At the PBEsol level, BaAl4O7 [#176] shows a bulk modulus K of 159 GPa.
According to LDA, the neutral carbon interstitial (C_i) in Ni6In2BiSb [#187] (30-atom supercell, referenced to the pure elements) (remark: doubtful: it includes the strain energy of another functional's geometry) has a defect formation enthalpy ΔH_f of 0.08 eV.
According to LDA, substitutional indium on the gallium site (In_Ga) in Sc3GaO [#194] (substituted fraction x = 1/6) (remark: doubtful: it includes the strain energy of another functional's geometry) has an energy of substitution of 0.12 eV.
At the HSE06 level, the (001) surface of ZrF4 [P21/c] (15.3 Å film) shows a calculated band-gap energy of 7.06 eV.
According to r2SCAN, the (010) surface of ordered GaP0.6As0.4 [#8] (film thickness 7.8 Å) has an E_surf of 0.81 J/m2.
According to r2SCAN, the (100) surface of BaFeRhP2 [#119] (film thickness 7.7 Å) has an E_surf of 1.11 J/m2.
According to PBEsol, Na2TlPS4 [#121] has a lowest optical phonon frequency at Γ (imaginary shown as negative) of 35.33 cm-1.
At the RS-DDH level, a neutral antimony antisite on the arsenic site (Sb_As) in In2Al2AsSb3 [#1] (simulation box of 32 atoms) shows a calculated largest E_g near the Fermi energy of 0.807 eV and a calculated gap between the highest occupied and lowest unoccupied levels of 0.807 eV.